DFT results

r2SCAN run on MgCdZn2S4 (space group Pc) finished: formation energy = -1.10 eV/atom